HSE06 on r2SCAN geometries run on BeO [P63mc], wurtzite structure, in shear on (10-10) along [-12-10], other stresses relaxed (remark: the same calculation in r2SCAN missed its lab check) finished: τ_ideal (est. at r2SCAN γ_peak) = 29.2 GPa
RPBE run on InP [F4̄3m, no. 216], ordered substitutional alloy with N occupying 1/8 of the P sites, In₈P₇N (F4̄3m), uncharged cell, pure shear stress on (111) along [112̄], other stresses zero (remark: not checked against measurements; earlier instabilities weren't tested) finished: τ_ideal (true shear stress, first peak) = 4.03 GPa, shear strain (engineering) at peak stress = 31.5 %, solute-induced relative change in the ideal shear strength (ISS) of the host = -8.6 %
rev-vdW-DF2 run on MoS₂ [P6₃/mmc, no. 194], 2H polytype, pure shear stress on the (101̄0) plane in the [1̄21̄0] direction (remark: the same calculation in r2SCAN+rVV10 missed its lab check; in r2SCAN+rVV10 an instability sets in before the peak) finished: τ_ideal (true shear stress, first peak) = 10.4 GPa
r2SCAN run on Ti2AlN [P63/mmc], MAX-phase structure, in shear on (0001) along [1-100], other stresses relaxed (remark: this method missed its lab check) finished: τ_ideal (true shear stress, first peak) = 12.7 GPa, theoretical strength as a fraction of the shear modulus (τth/μ) = 0.091
PBEsol run on Cu [Fm3̄m, no. 225], pure shear stress on the (111) plane in the [11̄0] direction (remark: the same calculation in r2SCAN missed its lab check) finished: τ_ideal (true shear stress, first peak) = 2.98 GPa
PBEsol run on MgAl2O4 [Fd-3m], spinel structure, in shear on (111) along [11-2], other stresses relaxed (remark: the same calculation in r2SCAN missed its lab check; in r2SCAN an instability sets in before the peak) finished: τ_ideal (true shear stress, first peak) = 23.0 GPa
RPBE run on CoSi₂ [Fm3̄m, no. 225], fluorite phase, (110)[001] shear deformation with the remaining strain components free to relax (remark: the same calculation in r2SCAN missed its lab check; in r2SCAN an instability sets in before the peak) finished: τ_ideal (true shear stress, first peak) = 18.5 GPa
r2SCAN run on ZnO [P6₃mc, no. 186], wurtzite, (0001)[11̄00] shear under constant 2 GPa hydrostatic tension, other stress components relaxed, stress and strain relative to the hydrostatic state (remark: not checked against measurements) finished: τ_ideal (true shear stress, first peak) = 8.78 GPa, shear strain (engineering) at peak stress = 33.3 %
r2SCAN+rVV10 run on HfS₂ [P3̄m1, no. 164], 1T, (0001)[1̄100] shear, other stresses relaxed (remark: this method missed its lab check; the indices depend on the axes' setting, which may be turned 180° about c from the usual one) finished: τ_ideal (true shear stress, first peak) = 0.91 GPa, theoretical strength as a fraction of the shear modulus (τth/μ) = 0.089
r2SCAN run on Ni [Fm3̄m, no. 225], pure shear stress on the (111) plane in the [1̄1̄2] direction (remark: the same calculation in PBEsol missed its lab check; in PBEsol an instability sets in before the peak) finished: τ_ideal (true shear stress, first peak) = 19.5 GPa
RPBE run on Ru [Fm3̄m, no. 225], pure shear stress on the (001) plane in the [110] direction (remark: the same calculation in r2SCAN missed its lab check; in r2SCAN an instability sets in before the peak) finished: τ_ideal (true shear stress, first peak) = 32.8 GPa
RPBE run on TiO₂ [P4₂/mnm, no. 136], rutile-type structure, shear on (001) along [010], other stresses relaxed (remark: the same calculation in r2SCAN missed its lab check; in r2SCAN an instability sets in before the peak) finished: τ_ideal (true shear stress, first peak) = 31.1 GPa
RPBE run on CuBe [Pm-3m], in shear on (110) along [001], other stresses relaxed (remark: the same calculation in r2SCAN missed its lab check; in r2SCAN an instability sets in before the peak) finished: τ_ideal (true shear stress, first peak) = 15.5 GPa
r2SCAN run on V₂AlC [P6₃/mmc, no. 194], Mₙ₊₁AXₙ structure, (0001) plane sheared along [21̄1̄0], remaining stresses relaxed to zero (remark: this method missed its lab check) finished: τ_ideal (true shear stress, first peak) = 16.0 GPa, theoretical strength as a fraction of the shear modulus (τth/μ) = 0.100
RPBE run on GaAs [F4̄3m, no. 216], ordered substitutional alloy with Cd occupying 1/8 of the Ga sites, Ga₇CdAs₈ (F4̄3m), uncharged cell, pure shear stress on (111) along [112̄], other stresses zero (remark: not checked against measurements; earlier instabilities weren't tested) finished: τ_ideal (true shear stress, first peak) = 4.61 GPa, shear strain (engineering) at peak stress = 35 %, solute-induced relative change in the ideal shear strength (ISS) of the host = -13.1 %